DFT results

Q: What does DFT (LDA) give for Cd substituting for In (Cd_In) in Cr2InSe4 (space group I41/amd) (1-in-4 replacement)?
A: The mean density of states in a window of roughly ±0.4 eV centred on EF is 0.309 states/eV per atom, the spin polarisation near the Fermi level is 40.64 %, the total magnetic moment per cell is 25.5 μB and the maximum local spin moment is 3.420 μB.

Task: estimate the DFT (PBEsol) result for BaBePH (space group P3m1).
Answer: average volume per atom 16.8 Å3/atom

Q: What does DFT (PBEsol) give for FeCo4Cu3 (space group Pmmm)?
A: The calculated Eg is 0.00 eV.

Task: estimate the hybrid DFT (HSE06) result for a neutral Sc-site vacancy (V_Sc) in MgSc2InN (space group P4/mmm) (cell size N_atoms = 30).
Answer: mean density of states in a window of roughly ±0.4 eV centred on EF 0.246 states/eV per atom

Task: estimate the MS-B86bl result for La2Pd3InSn4 (space group P-4m2).
Answer: mean density of states in a window of roughly ±0.4 eV centred on EF 0.384 states/eV per atom

Task: estimate the AM05 result for Pb substituting for Sc in SrSc2O4 (space group Cmcm) (1 in 12) (remark: doubtful: it includes the strain energy of another functional's geometry).
Answer: substitution energy 7.37 eV

Q: What does HSE03 give for a (0001)-oriented surface of TaW2Mo2 (space group R-3m) (d_slab = 4.6 Å)?
A: The calculated Eg is 0.00 eV.

Q: What does HISS give for a neutral Rh antisite on the Si site (Rh_Si) in Sr2RuRhSi2 (space group P-4m2) (cell size N_atoms = 24)?
A: The mean density of states in a window of roughly ±0.4 eV centred on EF is 0.349 states/eV per atom.

Task: estimate the DFT (r2SCAN) result for Li2CdCoN2 (space group Cm) (remark: doubtful: a missing or small moment may come from starting with too little spin, or none).
Answer: average volume per atom 11.2 Å3/atom

Q: What does DFT (r2SCAN) give for the (010) surface of MoRu3Ni2 (space group Amm2) (8.0 Å film) (remark: doubtful: it includes the strain energy of another functional's geometry)?
A: The surface energy γ is 2.92 J/m2.

Task: estimate the mBEEF result for Mg7In (space group C2/m).
Answer: mean density of states in a window of roughly ±0.4 eV centred on EF 0.407 states/eV per atom

Task: estimate the vdW-DF-cx result for Pt substituting for Ir in A15 V3Ir (space group Pm-3n) (12.5% Pt).
Answer: mean density of states in a window of roughly ±0.4 eV centred on EF 0.889 states/eV per atom

Q: What does DFT (PBEsol) give for a neutral O interstitial in ZrPd6Zn (space group P4/mmm) (32-atom cell, from the pure elements)?
A: The defect formation energy is -0.61 eV.

Task: estimate the DFT (PBEsol) result for Ba2TiMnSe6 (space group P-3m1) (remark: not the ground state).
Answer: lattice parameter a 6.909 Å, cell length c 5.844 Å, density 5.851 g/cm³, mean nearest-neighbour (NN) spacing 2.655 Å and shortest interatomic distance 2.455 Å

Q: What does MACE-MPA-0 (machine-learned potential) give for a (100)-oriented surface of Sc5SiS5 (space group C2/m) (d_slab = 5.5 Å)?
A: The surface energy γ is 1.44 J/m2.

Q: What does r2SCAN+rVV10 give for a neutral Se antisite on the vanadium site (Se_V) in MoVSe4 (space group Pmma) (cell size N_atoms = 24)?
A: The mean density of states in a window of roughly ±0.4 eV centred on EF is 0.393 states/eV per atom, the spin polarisation near the Fermi level is -5.58 % and the maximum local spin moment is 0.990 μB.